SnGeTe2 [Cm], +2.25% biaxial strain in the (001) plane by PBE0 -> theoretical energy band gap 0.95 eV
rhombohedral ZnSnTe2 [R-3m] by DFT-PBEsol -> theoretical energy band gap 0.00 eV
orthorhombic PbBa [Cmcm], +1.6% (001) biaxial strain by PBEsol+D3 -> theoretical energy band gap 0.00 eV
monoclinic AlB3N3P [Cm], +1% (001) biaxial strain by HSE06@PBE -> theoretical energy band gap 1.64 eV
trigonal Pt2S2SeTe [P3m1] by r2SCAN+D3(BJ) -> theoretical energy band gap 0.00 eV
trigonal Zn3S2Se [P3m1] by DFT-PBEsol -> theoretical energy band gap 1.50 eV
orthorhombic PdHfSi2 [Pmc21] by DFT-PBE -> theoretical energy band gap 0.00 eV
Nb2VN3 [Immm], at 1.5 GPa by BLYP -> theoretical energy band gap 0.00 eV
spinel MnSc2Se4 by DFT-PBE -> theoretical energy band gap 0.34 eV
HfVS2Se2, sheet by HSE03 -> theoretical energy band gap 0.00 eV
cubic Nb3Mg [Pm-3n], biaxially strained by +2% in the (001) plane, cell otherwise fixed by DFT-PBEsol -> theoretical energy band gap 0.00 eV
monoclinic HfSnCu2O4 [Cm], at the lattice parameters of Cu2SnGeO4 by rev-vdW-DF2 -> theoretical energy band gap 0.00 eV
orthorhombic SnO [Pmn21] by r2SCAN+rVV10 -> theoretical energy band gap 1.53 eV [lab value: SnO (P4/nmm): band gap = 0.7 eV]
CaMn2P2 [P-3m1], spins alternating (11-20) planes by DFT-r2SCAN -> theoretical energy band gap 0.00 eV
tetragonal Ti2CaSrO6 [I-42m], under 12 GPa by DFT (LDA) -> theoretical energy band gap 2.28 eV
tetragonal SnCO4 [I-4], biaxially strained by +2.4% in the (001) plane, cell otherwise fixed by PBE0@PBE -> theoretical energy band gap 5.07 eV
CaCdCo4O8 [F-43m], at 20 GPa by DFT (LDA) -> theoretical energy band gap 0.61 eV
cubic ZnCd3Se4 [P-43m] by DFT-PBEsol -> theoretical energy band gap 0.61 eV
rhombohedral Al2CS [R3m], +1% [1-100] uniaxial strain, lateral dimensions fixed by PBE+D4 -> theoretical energy band gap 0.92 eV
hexagonal AlN [P-6m2], under 3 GPa by vdW-DF-C09 (remark: doubtful: the gap is so narrow that the bands may be crossed or inverted) -> theoretical energy band gap 0.12 eV [lab value: AlN (P63mc) at ambient pressure: band gap = 5.9 eV]
rhombohedral ScGaN2 [R-3m] by GW (G0W0@PBE) -> theoretical energy band gap 2.58 eV
Bi2Te3, sheet by DFT-PBEsol -> theoretical energy band gap 0.88 eV
LaYO3 [P3m1] by WC -> theoretical energy band gap 3.94 eV
trigonal YGaP2 [P3m1] by DFT (LDA) -> theoretical energy band gap 0.53 eV
zinc-blende ZnS [F-43m] by DFT-PBE -> theoretical energy band gap 2.02 eV [lab value: band gap = 3.8 eV (sphalerite, p-type)]
Nb6AlBi [Pm-3] by DFT-PBEsol -> theoretical energy band gap 0.00 eV
wurtzite GaN [P63mc], -1% biaxial strain in the (0001) plane by GW (G0W0@PBEsol) -> theoretical energy band gap 3.23 eV [lab value: unstrained GaN (wurtzite, P63mc): band gap = 3.3 eV]
trigonal GeBi3SbS7 [P3m1] by DFT-HSE06 -> theoretical energy band gap 1.02 eV
rhombohedral Cd2GeSiO6 [R3] by rSCAN -> theoretical energy band gap 2.64 eV
Cs2LiSbI6 [Fm-3m], +0.75% biaxial strain in the (001) plane by HSE06@PBE -> theoretical energy band gap 2.21 eV
orthorhombic NiPdSi2 [Pmn21], +1% axial strain in the [001] direction by DFT-PBEsol -> theoretical energy band gap 0.00 eV
h-MgO [P63/mmc] by GW (G0W0@PBE) -> theoretical energy band gap 5.52 eV [lab value: MgO (rocksalt, Fm-3m): band gap = 7.77 eV (300 K)]